Simulation summary

Compound  Space group  Case  Theory  Result
Ra2FeRuO6  P-6m2  double counting: following, kelvin: 600  PBEsol+DMFT at 600 K, paramagnetic  E_g (DMFT, paramagnetic) 0.6 eV; maximum persistent local magnetic moment along one axis in the paramagnetic state (DMFT) 4.6 Bohr magnetons; largest single-axis instantaneous local moment from dynamical mean-field theory 4.66 Bohr magnetons
SrAc2Sc2O7  I4mm  -  DFT (r2SCAN)  E_form -3.65 eV per atom